The (211) surface of L12 Ni3Ge (Pm-3m) was studied in r2SCAN, where its electron work function equals 4.64 eV.

A (001)-oriented surface of monoclinic scandium hafnium nitride (Sc3Hf2N4) (C2/m, monoclinic) was studied in r2SCAN, where its electron work function equals 3.72 eV.

Within r2SCAN, a (001)-oriented surface of tetragonal intermetallic LiBaPd (P4/nmm, tetragonal) is found to have an electron work function of 2.21 eV.

Within r2SCAN+rVV10, a (001)-oriented surface of tetragonal intermetallic La2Ru (I4/mmm, tetragonal) is found to have an electron work function of 3.19 eV.